formula & system & method & Mo height change z(148.22 fs) − z(0) [angstrom] & Mo height change z(186.66 fs) − z(0) [angstrom] & Mo height change z(235.38 fs) − z(0) [angstrom] \\
\hline
pristine Mo(100) & recoil ejection of Mo from the surface, kick 25° from the outward normal at a random open azimuth to the outermost Mo atom with 9 Mo-Mo bonds to the surface, 0.79 nm² cell at 0 K, single trajectory after a 8.699 eV recoil & r2SCAN molecular dynamics & 3.55 & 4.03 & 4.50 \\